Calculated properties

## RhPtNi2Cu4 (#42)
hybrid DFT (HSE06) results
DOS near EF (about ±0.4 eV): 0.382 states/eV per atom
spin polarisation in the vicinity of the Fermi level: -32.04 %
largest on-site spin moment: 1.085 μB
ΔE_mix vs. Pmm2 PtNiCu2 and Pmm2 RhNiCu2: 7.592 meV atom⁻¹

## Fr2AgBiBr6 (Fm-3m)
GAM results
electron effective mass: 0.30 mₑ

## Li2CaCd2Te4 (#12)
DFT (r2SCAN) results
electron effective mass: 0.24 mₑ

## Ba3STe2 (#164)
optB88-vdW results
computed bandgap energy: 1.94 eV

## InS (#225)
MS-B86bl results
remark: doubtful: it includes the strain energy of another functional's geometry
ΔEf: -0.28 eV per atom
experiment: InS (Pnnm): formation enthalpy = -33 kcal/mol, or -0.716 eV/atom (298 K)

## In3B2P4Sb (#160)
DFT (PBEsol) results
computed bandgap energy: 0.00 eV

## ScGaAl2N4 (#65), (100)-plane biaxial strain: +2%, cell clamped out of plane
HSE06+BSE results
refractive index at 589 nm including excitonic effects: 2.626

## Ag2MnSnSe4 (#121)
r2SCAN+rVV10 results
magnetic moment: 0.62 μB/atom

## Au2CrInO4 (#12)
r2SCAN0 results
remark: not the ground state; doubtful
computed bandgap energy: 2.21 eV

## RuAl7 (Pmmm)
HSE12s results
computed bandgap energy: 0.00 eV

## Co9AlGa2 (#71)
DFT (PBEsol) results
D_calc: 8.749 g/cc
average nearest-neighbour interatomic distance: 2.417 Å
lattice parameter along the a axis: 3.962 Å
b lattice parameter: 5.616 Å
unit cell dimension c: 11.89 Å
mean interatomic distance between aluminum and its 8 nearest neighbouring atoms: 2.434 Å

## MgCdPb4S2Se4 (#8)
WC results
remark: doubtful: it includes the strain energy of another functional's geometry
ΔEf: -0.62 eV per atom

## CsAgAlF6 (#5), in the unit cell of RbAgAlF6
DFT (r2SCAN) results
lowest ω_opt(Γ) (< 0 if imaginary): -47.71 cm-1

## HfNi4Cu (#216)
DFT (PBEsol) results
atomic volume: 12.1 Å^3/atom

## Ga3AlSbAs3 (#6)
LAK results
remark: doubtful: it includes the strain energy of another functional's geometry
ΔE_mix vs. Pm Ga3AlAs4 and Pm Ga3AlSb4: 22.60 meV atom⁻¹

## K2SnPbF6 (#6)
DFT (r2SCAN) results
D_calc: 4.255 g/cc
average nearest-neighbour interatomic distance: 2.239 Å
lattice parameter along the a axis: 4.409 Å
b lattice parameter: 5.883 Å
lattice parameter β (conventional cell): 90.25 deg
mean interatomic distance between tin and its 4 nearest neighbouring atoms: 2.138 Å